## Ti6ZnAl5 [Cmmm]
r2SCAN results
formation energy: -0.41 eV per atom

## Zn$_4$Ni$_3$Sc$_2$ [Fmmm, no. 69]
r2SCAN results
formation energy: -0.40 eV per atom

## SnRuSc [I4/mmm, no. 139]
r2SCAN results
reflectance (450 nm): 51 %
reflectance (550 nm): 56 %
reflectance (633 nm): 50 %
reflectance (650 nm): 49 %

## Ba$_5$B$_3$O$_9$Br [C222$_1$, no. 20]
r2SCAN results
bulk modulus: 65 GPa

## Ni$_4$YAs$_2$ [P4$_2$/mnm, no. 136]
r2SCAN results
colour CIELAB (L*): 74
colour CIELAB (a*): 3
colour CIELAB (b*): 5
colour CIELAB (C*): 6

## AgNi$_4$La$_2$Sb$_3$ [P-4m2, no. 115]
r2SCAN results
interband ε2 (3 eV): 8.6
interband ε2 (5 eV): 9.1

## OsLaBa$_2$O$_6$ [C2/m, no. 12]
r²SCAN shifted to the HSE06 gap results
refractive index at long wavelengths: 2.19
electronic permittivity: 4.79
refractive index at 589 nm: 2.31
birefringence at long wavelengths: 0.045
birefringence at 589 nm: 0.085
onset of direct absorption at 1 per μm: 2.83 eV

## K$_2$As$_2$P [Fmmm, no. 69]
HSE06 results
calculated least direct gap: 1.00 eV
calculated band gap with spin-orbit coupling: 0.98 eV

## Ir$_2$NiLa$_2$ [Immm, no. 71]
r2SCAN results
resistivity times mean free path along worst axis: 36.8 ×10⁻¹⁶ Ω m²

## Bi [Pmmn]
r²SCAN+rVV10 results
unscreened plasma energy of free electrons: 4.72 eV
least unscreened plasma energy over polarisations: 1.78 eV
lowest plasmon: 13.57 eV
plasmonic quality −ε1/ε2 at 633 nm: 1.2
sunlight absorbed by an opaque piece: 17 %
daylight through a 10 nm film: 14 %

## Sn$_3$Pt$_{12}$Hf [P4/mmm, no. 123]
r2SCAN results
electrons per atom (filled shells, Sn 5p): 2.5
band centre from the Fermi level (filled shells, Sn 5p): -5.47 eV

## Pd$_9$Nb$_2$Sc [P4/mmm, no. 123]
r2SCAN results
mean Bader basin volume (Sc): 9.9 Å³
mean Bader basin volume (Nb): 13.0 Å³
mean Bader basin volume (Pd): 16.6 Å³

## ScPd2Sb [I4/mmm]
r2SCAN results
field gradient Vzz (Sc): 0.97 ×10²¹ V/m²
field gradient's asymmetry (Sc): 0.00
quadrupole coupling size (Sc): 5.18 MHz
highest NQR line (Sc): 1.11 MHz
field gradient Vzz (Pd): 2.16 ×10²¹ V/m²
field gradient's asymmetry (Pd): 0.00

## C6H8N2O3S [P21/c]
r²SCAN+rVV10 results
mean Bader basin volume (C): 10.1 Å³
mean Bader basin volume (H): 4.0 Å³
mean Bader basin volume (O): 17.4 Å³
mean Bader basin volume (N): 14.6 Å³
mean Bader basin volume (S): 5.1 Å³

## ScPbCsI$_6$ [P312, no. 149]
r²SCAN+rVV10 results
electrons per atom (filled shells, Cs 5p): 6.0
band centre from the valence band top (filled shells, Cs 5p): -7.42 eV
electrons per atom (filled shells, Pb 6s): 2.0
band centre from the valence band top (filled shells, Pb 6s): -6.61 eV
electrons per atom (filled shells, Pb 6p): 1.6
electrons per atom (filled shells, Sc 3d): 1.6

## CuZnO$_5$As [Pnnm, no. 58]
r²SCAN shifted to the HSE06 gap results
refractive index at long wavelengths: 2.20
electronic permittivity: 4.86
refractive index at 589 nm: 2.75
birefringence at long wavelengths: 0.388
birefringence at 589 nm: 0.981
onset of direct absorption at 1 per μm: 2.17 eV

## ScPd$_6$O$_8$ [Fm-3m, no. 225]
r2SCAN results
formation energy: -1.11 eV per atom

## LaCu2ScO2Se2 [P4mm]
r2SCAN results
distance to the next valence band: 0.00 eV

## ZrHf$_2$Ge [Cmcm, no. 63]
r2SCAN results
remark: metallic, and in good metals electrons carry most of the heat
bulk over shear modulus: 1.84
longitudinal sound speed: 4.53 km/s
transverse sound speed: 2.54 km/s
mean sound speed: 2.83 km/s
Debye temperature: 307 K
minimum lattice thermal conductivity: 0.71 W/(m K)

## Al$_4$La$_3$ [Immm, no. 71]
r2SCAN results
absorption of a small sphere in water (400 to 700 nm): 19 μm²/μm³
absorption of a small sphere in water (700 to 1350 nm): 5.9 μm²/μm³

## Ho$_2$O$_2$Se [P-3m1, no. 164]
HSE06 results
remark: 4f levels left out
calculated band gap: 3.14 eV

## Ga$_5$InSr$_5$ [P-6m2, no. 187]
r2SCAN results
electrons per atom (filled shells, In 5s): 1.6
band centre from the Fermi level (filled shells, In 5s): -4.95 eV
electrons per atom (filled shells, In 5p): 3.4
band centre from the Fermi level (filled shells, In 5p): -0.73 eV
electrons per atom (filled shells, Ga 4s): 1.2
band centre from the Fermi level (filled shells, Ga 4s): -6.01 eV

## Cs3Pb2Cl9 [P-3m1]
r²SCAN+rVV10 results
nearest neighbours (Pb–Cl): 2.58 Å
nearest neighbours (Cs–Cl): 3.68 Å

## Ga$_{16}$Pt$_9$Ba$_2$ [Immm, no. 71]
r2SCAN results
states at the Fermi level per eV per atom of its element (Ba 5d): 0.44
states at the Fermi level per eV per atom of its element (Pt 5d): 0.22
states at the Fermi level per eV per atom of its element (Ga 4s): 0.053
states at the Fermi level per eV per atom of its element (Ga 4p): 0.33